{"formula": "Al2Se5", "sg": "#87", "xc": "r2SCAN+D3(BJ)-ATM", "remark": "without LO-TO splitting", "highest-frequency Γ mode without LO–TO splitting [cm^-1]": 418}
{"formula": "SnAs2O6F2", "sg": "P-3m1", "xc": "r2SCAN+D3(BJ)", "atomic volume [Å3/atom]": 14.4}
{"formula": "pyrite-type SnO2", "sg": "#205", "case": "uniaxial strain ∥ [111]: +1%", "xc": "PBEsol+D3", "wavenumber of the lowest-lying optical phonon at the Brillouin zone centre (negative if imaginary) [cm^-1]": 66.72}
{"formula": "CaNiOS", "sg": "Cmc21", "xc": "PBEsol+DMFT", "largest long-lived d-shell local moment in the paramagnetic state [Bohr magnetons]": 0.690, "largest instantaneous d-electron local moment [Bohr magnetons]": 1.273, "ratio of the quasiparticle effective mass to the band mass": 2.222}
{"formula": "Tl2ZnF4", "sg": "#139", "xc": "EV93", "mean high-frequency relative permittivity": 3.313, "n_∞ (orientational average)": 1.820, "birefringence Δn (n_e − n_o)": -0.010}
{"formula": "ZrSe2Br2", "sg": "#12", "case": "-3.6% equibiaxial strain in (001), other strain components zero", "xc": "r2SCAN+D3(BJ)", "wavenumber of the lowest-lying optical phonon at the Brillouin zone centre (negative if imaginary) [cm^-1]": 64.32}
{"formula": "CaLaCdCu", "sg": "#216", "xc": "r²SCAN", "density ρ [g cm⁻³]": 5.610, "mean NN distance [Å]": 3.243, "lattice parameter a [Å]": 7.490, "mean distance d_avg of the 8 nearest atoms from the Cd site [Å]": 3.243}
{"formula": "Au2Al3", "sg": "#164", "xc": "r2SCAN-L", "atomic volume [Å3/atom]": 17.9}